Relaxed structures from a DFT study of Ga on Zn's site in Zn4SeS3 (P-43m)

They can include metastable forms and reference structures, such as a clean host or a free molecule. Learned potentials proposed many of the starting structures, and made any amorphous part.

A periodic cell (GaS18Se6Zn23, charge +1), relaxed in r2SCAN with forces of up to 0.21 eV/Å left:
48
Lattice="-5.4591 -5.4591 5.4591 -5.4591 5.4591 5.4591 -5.4591 0 -10.9182" pbc="T T T"
Zn -6.874 1.372 -6.85
Zn -9.495 4.037 -6.875
Se -10.915 0.004 -5.459
Se -5.462 0.001 -5.457
S -8.178 2.73 -5.461
Se -10.906 -5.447 -5.448
S -8.206 -2.763 -5.426
Ga -9.534 -4.074 -4.073
Zn -9.515 1.4 -4.06
Zn -6.832 -1.385 -4.022
S -10.88 -2.753 -2.752
S -8.184 0.007 -2.735
S -2.723 0.004 -2.72
S -10.921 2.729 -2.726
S -5.465 2.733 -2.731
Zn -6.828 -4.031 -1.374
Zn -9.472 -1.382 -1.382
Zn -4.062 -1.388 -1.392
Zn -12.304 1.362 -1.425
Zn -6.854 1.405 -1.394
Zn -9.537 4.048 -1.385
S -8.184 -2.734 0.004
Se -10.913 -0.005 -0.008
Se -5.458 0.005 0.004
S -8.191 2.737 -0.007
Zn -9.515 -4.054 1.41
Zn -12.298 -1.409 1.384
Zn -6.853 -1.393 1.398
Zn -1.42 -1.419 1.421
Zn -9.506 1.396 1.401
Zn -4.069 1.406 1.402
Zn -6.86 4.069 1.397
S -5.456 -2.736 2.729
S -13.671 0.039 2.703
S -8.178 0 2.73
S -2.734 -0.011 2.734
S -10.907 2.725 2.73
S -5.461 2.741 2.733
Zn -6.88 -4.025 4.044
Zn -9.517 -1.392 4.047
Zn -4.092 -1.395 4.052
Zn -6.862 1.407 4.057
S -8.193 -2.727 5.46
Se -10.914 -0.003 5.455
S -8.186 2.736 5.459
Zn -6.868 -1.39 6.823
Zn -9.518 1.4 6.85
S -8.188 -0.016 8.181

A periodic cell (GaS18Se6Zn23, charge -1), relaxed in r2SCAN:
48
Lattice="-5.4591 -5.4591 5.4591 -5.4591 5.4591 5.4591 -5.4591 0 -10.9182" pbc="T T T"
Zn -6.935 1.355 -6.874
S -8.13 -2.635 -5.707
Se -5.452 -0.021 -5.499
S -8.245 2.689 -5.495
Se -10.772 -5.316 -5.321
Zn -6.878 -1.42 -4.108
Zn -9.542 1.378 -4.09
Ga -8.844 -3.405 -3.402
S -8.216 -0.01 -2.754
S -5.433 2.648 -2.757
S -10.943 2.69 -2.789
S -11.149 -2.653 -2.688
S -2.705 -0.029 -2.725
Zn -6.923 -4.094 -1.462
Zn -12.335 1.361 -1.489
Zn -9.581 -1.418 -1.423
Zn -4.054 -1.419 -1.415
Zn -6.886 1.38 -1.427
Zn -9.553 3.922 -1.385
S -8.22 -2.747 -0.007
Se -10.966 -0.014 0
Se -5.482 -0.023 -0.02
S -8.196 2.658 0.039
Zn -9.489 -4.121 1.384
Zn -12.311 -1.531 1.359
Zn -6.898 -1.419 1.379
Zn -9.549 1.357 1.413
Zn -4.086 1.415 1.369
Zn -6.862 4.037 1.388
S -2.756 0 2.647
S -5.518 -2.756 2.691
S -8.21 -0.028 2.728
S -10.915 2.718 2.718
S -5.471 2.725 2.731
S -13.587 -0.287 2.796
Zn -4.104 -1.384 3.936
Zn -9.556 -1.429 4.033
Zn -6.874 1.388 4.047
Zn -6.795 -4.142 4.122
Zn -4.149 4.119 4.114
S -8.225 -2.758 5.401
Se -10.939 -0.007 5.432
Se -5.487 -0.038 5.427
S -8.18 2.731 5.449
Zn -6.974 -1.385 6.813
Zn -9.55 1.414 6.829
Zn -6.792 4.124 6.771
S -8.268 -0.002 8.155

A periodic cell (GaS18Se6Zn23, charge -3), relaxed in r2SCAN with forces of up to 0.11 eV/Å left:
48
Lattice="-5.4591 -5.4591 5.4591 -5.4591 5.4591 5.4591 -5.4591 0 -10.9182" pbc="T T T"
Zn -6.842 -1.334 -9.529
Zn -6.793 1.393 -6.824
S -8.093 -2.486 -5.81
S -8.179 2.773 -5.48
Se -10.896 0.029 -5.431
Se -5.572 -0.067 -5.349
Zn -4.084 1.334 -4.11
Zn -9.489 1.497 -4.057
Ga -9.005 -4.151 -3.986
Zn -12.331 -1.396 -4.04
Zn -7.342 -1.855 -3.671
S -2.7 0.01 -2.774
S -10.891 2.794 -2.757
S -10.988 -2.708 -2.734
S -13.61 0.016 -2.694
S -8.234 0.139 -2.686
Zn -7.428 -3.608 -1.977
Zn -9.516 -1.437 -1.459
Zn -3.935 -1.393 -1.387
Zn -12.26 1.452 -1.418
Zn -6.85 1.486 -1.401
Zn -9.578 4.033 -1.241
Se -0.103 0.006 -0.1
Se -10.938 0.014 0.033
Se -5.435 0.004 -0.033
S -8.235 -2.693 0.083
S -8.166 2.638 0.125
Zn -4.065 1.452 1.343
Zn -6.793 4.094 1.349
Zn -6.845 -1.395 1.377
Zn -12.329 -1.409 1.452
Zn -9.479 1.332 1.483
S -10.822 -2.772 2.732
S -5.452 -2.701 2.699
S -2.726 0.111 2.657
S -5.443 2.728 2.731
S -8.125 -0.044 2.79
S -10.68 2.729 2.793
S -13.209 -0.476 3.31
Zn -4.098 -1.269 3.928
Zn -6.882 -4.036 4.004
Zn -9.581 -1.343 4.119
Zn -6.844 1.42 4.086
S -8.181 -2.693 5.43
Se -10.9 0.097 5.488
S -8.144 2.718 5.527
Zn -9.498 1.355 6.888
Zn -9.545 -1.352 9.531

A periodic cell (GaS18Se6Zn23, charge -2, atomic moments summing to 0.6 μB), relaxed in r2SCAN:
48
Lattice="-5.4591 -5.4591 5.4591 -5.4591 5.4591 5.4591 -5.4591 0 -10.9182" pbc="T T T"
Zn -6.843 1.35 -6.815
Zn -9.563 4.101 -6.807
S -8.096 -2.555 -5.783
Se -10.903 -0.016 -5.464
S -8.204 2.7 -5.473
Se -10.811 -5.365 -5.37
Se -5.511 -0.076 -5.37
Zn -4.03 1.315 -4.069
Zn -9.502 1.404 -4.058
Zn -12.217 4.105 -4.079
Zn -7.028 -1.639 -3.878
Ga -9.056 -3.678 -3.696
S -8.226 0.033 -2.675
S -2.628 0.012 -2.723
S -10.907 2.684 -2.739
S -5.383 2.659 -2.723
S -11.097 -2.581 -2.591
Zn -7.278 -3.66 -1.9
Zn -12.34 1.368 -1.474
Zn -3.923 -1.355 -1.363
Zn -6.846 1.415 -1.401
Zn -9.6 -1.334 -1.317
Zn -9.574 3.929 -1.261
S -8.25 -2.696 0.044
Se -5.436 -0.008 0
Se -10.998 0.059 0.095
S -8.142 2.648 0.094
Zn -6.774 4.101 1.347
Zn -12.308 -1.519 1.434
Zn -6.863 -1.418 1.386
Zn -4.047 1.447 1.366
Zn -9.475 1.362 1.473
S -2.702 0.062 2.649
S -5.455 -2.728 2.682
S -5.44 2.739 2.731
S -8.149 -0.039 2.77
S -10.713 2.776 2.782
S -13.539 -0.394 2.945
Zn -4.078 -1.318 3.912
Zn -6.764 -4.08 4.1
Zn -9.575 -1.363 4.103
Zn -6.836 1.407 4.067
S -8.182 -2.717 5.418
Se -10.995 0.102 5.359
S -8.12 2.735 5.498
Zn -6.916 -1.384 6.847
Zn -9.56 1.364 6.787
S -8.249 -0.001 8.156

A periodic cell (GaS18Se6Zn23, atomic moments summing to 0.7 μB), relaxed in r2SCAN with forces of up to 0.13 eV/Å left:
48
Lattice="-5.4591 -5.4591 5.4591 -5.4591 5.4591 5.4591 -5.4591 0 -10.9182" pbc="T T T"
Zn -6.913 1.383 -6.844
S -8.127 -2.642 -5.609
Se -5.45 -0.006 -5.486
S -8.219 2.713 -5.45
Se -10.902 -5.436 -5.448
Zn -6.855 -1.394 -4.084
Zn -9.528 1.371 -4.068
Ga -9.421 -3.972 -3.963
S -10.907 2.715 -2.761
S -5.479 -2.736 -2.737
S -11.068 -2.646 -2.67
S -8.2 -0.025 -2.741
S -2.724 -0.023 -2.741
S -5.434 2.674 -2.74
Zn -12.302 1.385 -1.452
Zn -6.854 -4.086 -1.401
Zn -9.548 -1.395 -1.398
Zn -4.066 -1.41 -1.413
Zn -6.871 1.38 -1.414
Zn -9.524 3.982 -1.367
S -8.2 -2.743 -0.031
Se -10.94 0.001 0.008
Se -5.469 -0.016 -0.013
S -8.188 2.68 0.027
Zn -9.497 -4.087 1.38
Zn -12.283 -1.476 1.387
Zn -6.888 -1.406 1.375
Zn -1.397 -1.397 1.395
Zn -9.533 1.38 1.42
Zn -4.076 1.413 1.371
Zn -6.855 4.04 1.395
S -5.491 -2.73 2.707
S -8.197 -0.017 2.729
S -2.742 0.019 2.685
S -5.457 2.723 2.731
S -13.564 -0.164 2.808
Zn -6.867 -4.068 4.049
Zn -9.535 -1.413 4.04
Zn -4.089 -1.369 3.982
Zn -6.868 1.396 4.05
S -8.203 -2.735 5.432
Se -5.478 -0.017 5.441
Se -10.909 -0.015 5.463
S -8.188 2.731 5.451
Zn -6.934 -1.368 6.833
Zn -9.536 1.423 6.846
S -8.229 0.024 8.178
Zn -9.519 -1.398 9.518

A periodic cell (GaS36Se12Zn47, charge +1), relaxed in r2SCAN:
96
Lattice="5.4591 10.9182 5.4591 5.4591 5.4591 -10.9182 -5.4591 10.9182 -5.4591" pbc="T T T"
Zn 1.363 14.951 -12.294
Se 0.002 10.917 -10.912
S 2.727 13.646 -10.927
Se -0.002 16.376 -10.903
S 2.741 19.105 -10.901
Zn 4.045 9.531 -9.558
Zn 1.404 12.312 -9.514
Zn -1.42 14.965 -9.524
Zn 4.048 14.977 -9.524
Zn 1.405 17.777 -9.502
Zn 4.07 20.452 -9.502
S 5.498 8.165 -8.213
S 2.74 10.908 -8.192
S -0.016 13.638 -8.188
S 5.456 13.65 -8.195
S 2.721 16.367 -8.185
S 5.455 19.101 -8.187
S 2.725 21.836 -8.184
S 5.455 24.555 -8.184
Zn 1.395 9.506 -6.879
Zn -1.386 12.277 -6.877
Zn 4.07 12.315 -6.861
Zn 1.386 14.967 -6.862
Zn 6.845 14.978 -6.863
Zn 4.047 17.773 -6.861
Zn 1.389 20.429 -6.866
Zn 6.842 20.436 -6.867
Zn 4.044 6.821 -6.846
Zn 6.905 9.53 -6.833
Zn 4.049 23.22 -6.847
Se 0.007 5.457 -5.454
S 2.731 8.179 -5.474
Se -5.456 10.917 -5.455
Se 0.017 10.916 -5.461
Se 5.467 10.911 -5.463
S 2.728 13.641 -5.469
S 8.193 13.658 -5.46
Se -0.002 16.37 -5.451
Se 5.449 16.378 -5.46
S 2.718 19.1 -5.463
S 8.18 19.104 -5.46
S -2.752 13.622 -5.421
Zn 1.407 6.853 -4.054
Zn -1.375 9.492 -4.096
Zn 4.058 9.508 -4.074
Ga -4.072 12.291 -4.072
Zn 1.417 12.318 -4.054
Zn 6.868 12.316 -4.055
Zn 4.052 14.97 -4.07
Zn 6.844 17.771 -4.06
Zn 4.054 20.425 -4.079
Zn -1.372 14.988 -4.014
Zn 9.492 14.951 -4.023
Zn 1.405 17.775 -4.05
S 2.729 5.448 -2.718
S -0.006 8.189 -2.732
S 5.451 8.182 -2.731
S -2.746 10.939 -2.746
S 2.735 10.909 -2.738
S 0.018 13.646 -2.717
S 5.457 13.642 -2.741
S -2.717 16.388 -2.718
S 2.735 16.377 -2.733
S 8.178 16.376 -2.73
S 0 19.117 -2.725
S 5.451 19.105 -2.736
S 2.729 21.832 -2.74
Zn 1.363 4.071 -1.413
Zn -1.411 6.854 -1.414
Zn 4.061 6.856 -1.389
Zn 1.398 9.521 -1.409
Zn -1.371 12.342 -1.372
Zn 4.061 12.314 -1.41
Zn 1.418 14.993 -1.389
Zn 6.841 14.967 -1.405
Zn -1.377 17.784 -1.377
Zn 4.073 17.76 -1.405
Zn 1.436 20.41 -1.425
Se 0.002 5.473 0.001
S 2.725 8.191 -0.003
Se 0.003 10.913 0.003
Se 5.46 10.919 -0.008
S 2.731 13.64 -0.003
S 8.18 13.645 -0.007
Se 0.013 16.379 0.013
S 2.735 19.096 -0.003
Zn 1.409 6.866 1.409
Zn 4.057 9.519 1.385
Zn 1.406 12.322 1.407
Zn 6.858 12.313 1.389
Zn 4.051 14.976 1.384
Zn 1.411 17.773 1.412
S 2.734 10.913 2.733
S 5.458 13.645 2.723
S 2.729 16.367 2.73
Zn 4.035 12.342 4.036

A periodic cell (GaS36Se12Zn47, charge -1), relaxed in r2SCAN:
96
Lattice="5.4591 10.9182 5.4591 5.4591 5.4591 -10.9182 -5.4591 10.9182 -5.4591" pbc="T T T"
Zn 1.385 14.9 -12.291
S 2.745 13.615 -10.891
Se 0.001 16.375 -10.933
S 2.714 19.102 -10.89
Zn 3.989 9.555 -9.539
Zn 1.403 12.314 -9.513
Zn -1.401 14.985 -9.533
Zn 4.069 14.98 -9.529
Zn 1.393 17.767 -9.511
Zn 4.045 20.437 -9.532
S 2.706 10.952 -8.167
S 0.025 13.667 -8.225
S 5.469 13.663 -8.183
S 2.73 16.369 -8.196
S 5.449 19.109 -8.2
S 2.717 21.836 -8.196
S 5.44 24.544 -8.195
S 5.241 8.27 -8.108
Zn 1.388 9.528 -6.859
Zn 6.847 9.509 -6.882
Zn -1.365 12.3 -6.935
Zn 4.072 12.33 -6.855
Zn 1.388 14.989 -6.86
Zn 6.874 14.996 -6.853
Zn 4.054 17.772 -6.876
Zn 1.383 20.435 -6.874
Zn 6.847 20.431 -6.874
Zn 4.04 23.232 -6.87
Zn 3.986 6.842 -6.828
S -2.648 13.728 -5.683
Se -0.013 10.919 -5.457
S 2.721 13.65 -5.47
Se 5.454 16.387 -5.459
S 2.727 19.11 -5.479
S 8.173 19.108 -5.479
Se 5.455 21.839 -5.469
S 2.698 8.208 -5.436
Se 5.474 10.941 -5.448
S 8.212 13.688 -5.444
Se 0.013 16.399 -5.443
Se -5.292 11.08 -5.294
Zn 1.407 6.857 -4.058
Zn -1.37 9.44 -4.076
Zn 4.06 9.531 -4.071
Zn 1.408 12.309 -4.062
Zn 6.873 12.347 -4.064
Zn -1.425 14.966 -4.073
Zn 4.046 14.976 -4.077
Zn 9.608 15.059 -4.107
Zn 6.871 17.782 -4.054
Zn 4.05 20.433 -4.077
Zn 1.398 17.806 -4.046
Ga -3.377 13.008 -3.382
S 2.752 5.494 -2.756
S -2.729 5.458 -2.731
S 0.031 8.158 -2.714
S 5.448 8.19 -2.738
S -2.653 10.702 -2.655
S 2.726 10.912 -2.727
S 0.03 13.646 -2.745
S 5.441 13.651 -2.734
S 2.724 16.377 -2.741
S 8.173 16.357 -2.736
S 0.017 19.145 -2.705
S 5.457 19.112 -2.739
S 2.726 21.817 -2.746
Zn 1.381 4.097 -1.473
Zn -1.394 6.852 -1.397
Zn 4.065 6.868 -1.386
Zn 1.392 9.524 -1.388
Zn -1.423 12.317 -1.425
Zn 4.049 12.314 -1.402
Zn 1.391 14.978 -1.413
Zn 6.843 14.974 -1.411
Zn -1.395 17.816 -1.395
Zn 4.053 17.773 -1.421
Zn 1.355 20.518 -1.311
Se 0.004 5.456 0.002
S 2.737 8.204 0.009
Se 0.013 10.941 0.014
Se 5.46 10.926 -0.004
S 2.721 13.649 -0.009
S 8.181 13.651 -0.006
Se -0.005 16.379 -0.006
Se 5.452 16.38 -0.004
S 2.726 19.085 -0.021
Zn 1.403 6.868 1.402
Zn 4.067 9.535 1.416
Zn 1.422 12.315 1.422
Zn 6.867 12.323 1.411
Zn 4.047 14.971 1.388
Zn 1.401 17.777 1.399
S 2.737 5.505 2.737
S 5.441 13.647 2.713
S 2.763 10.937 2.761
Zn 4.152 12.272 4.152

A periodic cell (GaS36Se12Zn47, atomic moments summing to 0.7 μB), relaxed in r2SCAN:
96
Lattice="5.4591 10.9182 5.4591 5.4591 5.4591 -10.9182 -5.4591 10.9182 -5.4591" pbc="T T T"
Zn 1.391 14.909 -12.285
Se 0 10.924 -10.92
S 2.745 13.619 -10.899
Se -0.002 16.37 -10.933
S 2.72 19.095 -10.94
Zn 3.994 9.555 -9.528
Zn 1.404 12.316 -9.513
Zn -1.405 14.972 -9.535
Zn 4.066 14.971 -9.516
Zn 1.4 17.768 -9.527
Zn 4.049 20.425 -9.536
S 2.703 10.94 -8.17
S 5.469 13.649 -8.18
S 0.018 13.659 -8.219
S 2.728 16.374 -8.196
S 5.454 19.105 -8.197
S 2.723 21.826 -8.198
S 5.451 24.549 -8.19
S 5.306 8.254 -8.116
Zn 1.385 9.513 -6.865
Zn 6.832 9.517 -6.86
Zn -1.36 12.302 -6.92
Zn 4.057 12.325 -6.852
Zn 1.393 14.982 -6.865
Zn 6.864 14.987 -6.853
Zn 4.052 17.775 -6.87
Zn 1.386 20.433 -6.871
Zn 6.845 20.435 -6.871
Zn 4.043 23.222 -6.869
Zn 3.996 6.843 -6.819
S -2.658 13.712 -5.611
Se -0.002 5.464 -5.46
Se -0.014 10.911 -5.46
S 2.714 13.646 -5.461
S 8.207 13.667 -5.452
Se 0.011 16.395 -5.457
Se 5.454 16.384 -5.46
S 2.724 19.106 -5.472
S 8.174 19.109 -5.466
S 2.698 8.199 -5.44
Se 5.461 10.934 -5.448
Se -5.39 10.977 -5.389
Zn 1.404 6.855 -4.055
Zn -1.366 9.45 -4.068
Zn 4.052 9.522 -4.067
Zn 1.393 12.31 -4.058
Zn 6.869 12.33 -4.054
Zn -1.4 14.977 -4.086
Zn 4.047 14.975 -4.074
Zn 6.859 17.778 -4.054
Zn 4.053 20.43 -4.082
Zn 9.537 15 -4.045
Zn 1.405 17.79 -4.049
Ga -3.937 12.446 -3.937
S 2.749 5.48 -2.757
S -2.728 5.455 -2.728
S 0.019 8.159 -2.714
S 5.458 8.188 -2.745
S -2.663 10.769 -2.662
S 2.722 10.914 -2.731
S -0.022 13.637 -2.738
S 5.446 13.647 -2.736
S -2.732 16.358 -2.733
S 2.72 16.367 -2.736
S 8.174 16.37 -2.726
S 0.007 19.126 -2.71
S 5.447 19.105 -2.738
S 2.734 21.83 -2.744
Zn 1.392 4.096 -1.465
Zn -1.391 6.839 -1.39
Zn 4.066 6.866 -1.404
Zn 1.402 9.511 -1.394
Zn -1.396 12.286 -1.396
Zn 4.049 12.315 -1.407
Zn 1.384 14.966 -1.41
Zn 6.837 14.97 -1.407
Zn -1.408 17.775 -1.407
Zn 4.051 17.764 -1.417
Zn 1.415 20.459 -1.381
Se 0.011 5.441 0.01
S 2.737 8.189 0.009
Se 0.017 10.913 0.017
Se 5.459 10.924 -0.005
S 2.722 13.645 -0.005
S 8.181 13.645 -0.013
Se -0.005 16.374 -0.006
S 2.729 19.09 -0.008
Zn 1.409 6.856 1.409
Zn 4.065 9.527 1.403
Zn 1.414 12.315 1.414
Zn 6.865 12.318 1.399
Zn 4.048 14.976 1.385
Zn 1.403 17.767 1.402
S 5.453 13.65 2.715
S 2.755 10.931 2.754
Zn 4.089 12.33 4.089

A periodic cell (GaS18Se6Zn23, charge +1), relaxed in HSE06 with forces of up to 0.12 eV/Å left:
48
Lattice="-5.4591 -5.4591 5.4591 -5.4591 5.4591 5.4591 -5.4591 0 -10.9182" pbc="T T T"
Se -5.46 0.001 -10.915
Zn -6.884 -1.415 -9.485
S -8.197 -0.001 -8.176
Zn -6.866 1.364 -6.841
Se -10.912 0.016 -5.457
S -8.186 2.726 -5.472
S -8.209 -2.753 -5.429
Se -5.459 -0.011 -5.445
Ga -9.523 -4.078 -4.072
Zn -9.511 1.398 -4.056
Zn -6.838 -1.387 -4.016
S -10.885 -2.757 -2.757
S -8.183 0.008 -2.724
S -2.723 0.003 -2.721
S -10.926 2.722 -2.727
Zn -6.835 -4.014 -1.381
Zn -14.948 -1.412 -1.425
Zn -9.472 -1.391 -1.384
Zn -4.054 -1.39 -1.391
Zn -12.3 1.363 -1.411
Zn -6.848 1.409 -1.393
Zn -9.547 4.043 -1.383
S -8.188 -2.732 0.019
Se -10.899 -0.01 -0.008
Se -5.461 0 -0.002
S -8.18 2.75 -0.014
Zn -9.524 -4.055 1.419
Zn -12.298 -1.414 1.368
Zn -6.851 -1.389 1.405
Zn -9.499 1.407 1.387
Zn -4.082 1.4 1.408
Zn -6.857 4.068 1.403
S -10.926 -2.71 2.733
S -5.446 -2.742 2.718
S -13.662 0.024 2.711
S -8.192 0.003 2.722
S -10.897 2.73 2.725
S -5.463 2.742 2.746
Zn -6.88 -4.023 4.037
Zn -4.097 -1.389 4.048
Zn -9.513 -1.391 4.056
Zn -6.865 1.398 4.052
Se -10.933 -0.004 5.441
S -8.199 -2.741 5.467
S -8.171 2.738 5.458
Zn -6.869 -1.388 6.816
Zn -9.517 1.394 6.831
S -8.177 -0.003 8.175

A periodic cell (GaS18Se6Zn23, charge -1), relaxed in HSE06:
48
Lattice="-5.4591 -5.4591 5.4591 -5.4591 5.4591 5.4591 -5.4591 0 -10.9182" pbc="T T T"
Zn -6.93 1.346 -6.879
S -8.139 -2.65 -5.695
Se -5.452 -0.016 -5.494
S -8.242 2.683 -5.498
Se -10.768 -5.31 -5.317
Zn -6.879 -1.42 -4.108
Zn -9.547 1.375 -4.093
Ga -8.86 -3.419 -3.417
S -8.216 -0.003 -2.754
S -10.947 2.685 -2.785
S -5.437 2.651 -2.759
S -11.14 -2.665 -2.696
S -2.7 -0.03 -2.72
Zn -6.922 -4.093 -1.463
Zn -12.34 1.351 -1.485
Zn -9.581 -1.418 -1.425
Zn -4.057 -1.415 -1.41
Zn -6.882 1.379 -1.422
Zn -9.56 3.931 -1.385
S -8.223 -2.748 -0.005
Se -10.961 -0.01 -0.002
Se -5.481 -0.022 -0.015
S -8.198 2.661 0.036
Zn -9.489 -4.123 1.387
Zn -12.312 -1.522 1.35
Zn -6.897 -1.42 1.377
Zn -9.549 1.355 1.413
Zn -4.087 1.417 1.369
Zn -6.858 4.04 1.381
S -2.761 -0.005 2.644
S -5.517 -2.753 2.693
S -8.205 -0.028 2.731
S -10.911 2.721 2.717
S -5.469 2.732 2.734
S -13.593 -0.28 2.788
Zn -4.106 -1.387 3.946
Zn -9.56 -1.426 4.032
Zn -6.788 -4.144 4.126
Zn -6.872 1.391 4.05
Zn -4.146 4.124 4.123
S -8.225 -2.758 5.398
Se -10.936 -0.004 5.431
Se -5.49 -0.038 5.425
S -8.177 2.738 5.452
Zn -6.967 -1.391 6.808
Zn -9.549 1.416 6.827
Zn -6.784 4.128 6.773
S -8.271 -0.008 8.149

A periodic cell (GaS18Se6Zn23, net moment 1 μB), relaxed in HSE06:
48
Lattice="-5.4591 -5.4591 5.4591 -5.4591 5.4591 5.4591 -5.4591 0 -10.9182" pbc="T T T"
Zn -6.839 -1.378 -9.523
Zn -6.898 1.388 -6.841
S -8.132 -2.645 -5.599
Se -5.442 0.002 -5.475
Se -10.863 -5.399 -5.413
S -8.209 2.72 -5.449
Zn -6.851 -1.391 -4.082
Zn -9.517 1.379 -4.063
Ga -9.399 -3.954 -3.947
S -10.903 2.721 -2.757
S -11.05 -2.65 -2.678
S -5.476 -2.727 -2.728
S -8.193 -0.02 -2.734
S -2.713 -0.014 -2.725
S -5.427 2.686 -2.73
Zn -6.856 -4.08 -1.396
Zn -14.973 -1.38 -1.385
Zn -9.542 -1.392 -1.393
Zn -4.064 -1.401 -1.4
Zn -12.291 1.391 -1.44
Zn -6.866 1.387 -1.405
Zn -9.522 3.991 -1.362
S -8.195 -2.733 -0.02
Se -10.93 0.003 0.015
Se -5.464 -0.004 -0.004
S -8.18 2.69 0.036
Zn -9.488 -4.081 1.392
Zn -12.279 -1.466 1.392
Zn -6.876 -1.397 1.384
Zn -9.533 1.389 1.426
Zn -4.073 1.421 1.381
Zn -6.847 4.049 1.401
S -5.479 -2.726 2.713
S -8.194 -0.008 2.733
S -2.733 0.029 2.69
S -5.45 2.735 2.748
S -13.569 -0.152 2.808
Zn -4.082 -1.358 3.991
Zn -6.847 -4.062 4.064
Zn -9.528 -1.404 4.053
Zn -6.861 1.398 4.059
S -8.193 -2.731 5.44
Se -10.909 -0.004 5.467
Se -5.464 -0.006 5.452
S -8.174 2.744 5.458
Zn -6.918 -1.36 6.836
Zn -9.526 1.423 6.849
S -8.216 0.032 8.186

A periodic cell (GaS18Se6Zn23, charge -2, net moment 1 μB), relaxed in HSE06 with forces of up to 0.10 eV/Å left:
48
Lattice="-5.4591 -5.4591 5.4591 -5.4591 5.4591 5.4591 -5.4591 0 -10.9182" pbc="T T T"
Zn -6.838 1.344 -6.811
Zn -9.56 4.101 -6.804
S -8.087 -2.546 -5.779
S -8.207 2.693 -5.475
Se -10.781 -5.349 -5.356
Se -5.533 -0.099 -5.361
Zn -4.043 1.315 -4.086
Zn -9.506 1.405 -4.055
Zn -12.217 4.115 -4.095
Zn -7.026 -1.634 -3.873
Ga -9.055 -3.678 -3.702
S -8.217 0.037 -2.678
S -2.645 0.018 -2.734
S -10.919 2.696 -2.746
S -5.379 2.656 -2.721
S -11.093 -2.59 -2.599
Zn -7.271 -3.668 -1.886
Zn -12.33 1.366 -1.464
Zn -3.92 -1.361 -1.357
Zn -6.846 1.422 -1.397
Zn -9.591 -1.339 -1.332
Zn -9.579 3.931 -1.265
S -8.247 -2.691 0.046
Se -5.429 -0.006 -0.009
Se -10.988 0.043 0.097
S -8.144 2.658 0.097
Zn -6.771 4.106 1.349
Zn -12.308 -1.527 1.431
Zn -6.86 -1.408 1.382
Zn -4.041 1.443 1.362
Zn -9.473 1.357 1.473
S -5.467 -2.73 2.688
S -2.695 0.061 2.651
S -5.432 2.735 2.728
S -8.148 -0.041 2.778
S -10.715 2.774 2.783
S -13.53 -0.393 2.95
Zn -4.081 -1.316 3.911
Zn -6.762 -4.097 4.105
Zn -9.582 -1.359 4.106
Zn -6.841 1.417 4.066
Se -11.019 0.113 5.339
S -8.176 -2.717 5.411
Se -5.451 -0.01 5.448
S -8.132 2.722 5.514
Zn -6.915 -1.379 6.848
Zn -9.576 1.356 6.79
S -8.248 0.006 8.164

A periodic cell (GaS18Se6Zn23, charge +1), relaxed in DD-RSH-CAM:
48
Lattice="-5.4591 -5.4591 5.4591 -5.4591 5.4591 5.4591 -5.4591 0 -10.9182" pbc="T T T"
Zn -6.881 -1.411 -9.488
S -8.196 -0.001 -8.175
Zn -6.862 1.368 -6.844
Se -10.91 0.015 -5.455
S -8.185 2.728 -5.472
Se -10.91 -5.449 -5.447
S -8.217 -2.761 -5.42
Se -5.46 -0.011 -5.447
Ga -9.524 -4.078 -4.072
Zn -9.512 1.4 -4.057
Zn -6.841 -1.39 -4.019
S -10.876 -2.765 -2.765
S -8.184 0.007 -2.726
S -2.722 0.003 -2.72
S -10.926 2.724 -2.726
Zn -6.838 -4.016 -1.384
Zn -14.951 -1.408 -1.421
Zn -9.474 -1.393 -1.386
Zn -4.055 -1.391 -1.392
Zn -12.303 1.366 -1.408
Zn -6.849 1.407 -1.393
Zn -9.545 4.048 -1.386
S -8.19 -2.734 0.018
Se -10.902 -0.01 -0.01
Se -5.461 0 -0.001
S -8.181 2.751 -0.016
Zn -9.525 -4.057 1.42
Zn -12.301 -1.41 1.37
Zn -6.851 -1.392 1.405
Zn -9.499 1.405 1.385
Zn -4.083 1.399 1.41
Zn -6.858 4.068 1.402
S -10.928 -2.709 2.733
S -5.444 -2.743 2.719
S -13.671 0.035 2.703
S -8.191 0.002 2.722
S -10.898 2.728 2.723
S -5.463 2.743 2.747
Zn -6.877 -4.026 4.04
Zn -9.512 -1.393 4.057
Zn -4.094 -1.391 4.052
Zn -6.864 1.396 4.054
Se -10.934 -0.005 5.439
S -8.198 -2.743 5.469
S -8.17 2.739 5.458
Zn -6.865 -1.391 6.819
Zn -9.516 1.393 6.83
S -8.176 -0.003 8.176

A periodic cell (GaS18Se6Zn23, charge -1), relaxed in DD-RSH-CAM:
48
Lattice="-5.4591 -5.4591 5.4591 -5.4591 5.4591 5.4591 -5.4591 0 -10.9182" pbc="T T T"
Zn -6.926 1.338 -6.884
S -8.158 -2.668 -5.683
Se -5.455 -0.02 -5.488
S -8.243 2.683 -5.51
Se -10.731 -5.275 -5.281
Zn -6.887 -1.429 -4.103
Zn -9.546 1.381 -4.093
Ga -8.873 -3.431 -3.43
S -8.217 0 -2.755
S -10.957 2.685 -2.786
S -5.437 2.653 -2.763
S -11.128 -2.684 -2.716
S -2.691 -0.027 -2.714
Zn -6.933 -4.087 -1.474
Zn -12.344 1.343 -1.481
Zn -9.577 -1.428 -1.434
Zn -4.053 -1.414 -1.407
Zn -6.883 1.384 -1.423
Zn -9.567 3.932 -1.388
S -8.224 -2.748 -0.002
Se -10.957 -0.014 -0.005
Se -5.481 -0.02 -0.015
S -8.2 2.665 0.038
Zn -12.315 -1.521 1.343
Zn -9.487 -4.126 1.389
Zn -6.897 -1.418 1.378
Zn -9.549 1.353 1.413
Zn -4.087 1.418 1.369
Zn -6.854 4.043 1.38
S -2.761 -0.012 2.64
S -5.522 -2.759 2.696
S -8.204 -0.027 2.735
S -10.905 2.723 2.719
S -5.465 2.737 2.74
S -13.614 -0.269 2.768
Zn -4.111 -1.391 3.948
Zn -9.564 -1.424 4.033
Zn -6.774 -4.152 4.14
Zn -6.87 1.392 4.053
Zn -4.153 4.136 4.136
S -8.224 -2.762 5.392
Se -10.942 0.007 5.425
Se -5.487 -0.038 5.428
S -8.17 2.742 5.458
Zn -6.966 -1.395 6.803
Zn -9.549 1.417 6.826
Zn -6.771 4.14 6.767
S -8.275 -0.014 8.148
